Calculated properties

Q: What does vdW-DF2 give for YbHg2 (P6/mmm)?
A: The electronic DOS in a window of about ±0.4 eV centered on the Fermi energy is 0.553 states/eV per atom.

Q: What does PBEsol give for rhombohedral Nb5TiGe3 (R3, #146)?
A: The electronic DOS in a window of about ±0.4 eV centered on the Fermi energy is 0.604 states/eV per atom.